First-principles data

Compound; Case; Theory; Remark; Theoretical energy gap of the pure host crystal [eV]
InGaZnO₄:Re (R3m, 11.1% substitution on the In site, [Re] = 1.4×10²¹ cm⁻³); host crystal with unmixed Ga and Zn layers at its undoped r2SCAN lattice constants, regularly spaced neutral dopants, without spin-orbit effects; HSE06 on r2SCAN geometries; not checked against measurements; 2.995
Ce-substituted rutile GeO₂ (P42/mnm) ([Ce] = 2.2×10²¹ cm⁻³, 6.25% of Ge sites); neutral dopant array, unrelaxed cell (undoped r2SCAN lattice), site symmetry mmm, SOC off; DFT (r2SCAN); not checked against measurements; 2.453